Computed values

When MgCoHfO₄ (space group No. 91) is calculated with r2SCAN+U, the shear modulus G is 70 GPa and the Young's modulus is 183 GPa.
When the (10-12) surface plane of Al(NH₃)PO₄ (space group No. 143) is calculated with r2SCAN+D4, the surface energy γ is 0.89 J/m2.
We ran derived from a search for surface states (r2SCAN) on MgCdZn₂Be₄Te₈ (space group No. 1) (remark: may differ on a face or cut of like energy) and found that its surface band gap as a percentage of the bulk gap at the semi-local level is 100 %.
We ran DFT (PBEsol) on the (310) surface plane of Nb₄Ge₃ (space group No. 220) and found that its surface energy γ is 1.91 J/m2.